Computed values

α-quartz silica, carbon-on-silicon substitution complexed with a hydrogen interstitial, lowest-energy configuration for each charge state / r2SCAN (remark: not checked against measurements) / minimum principal component of the elastic dipole tensor, charge state +1, Fermi level at the valence band maximum (positive for expansion) -6.5 eV / elastic dipole tensor, middle principal component, q = +1, E_F at VBM, positive if the defect expands the lattice -5.9 eV / P_max(q = +1, E_F = E_VBM), largest eigenvalue of the elastic dipole tensor (positive = expansion) 2.8 eV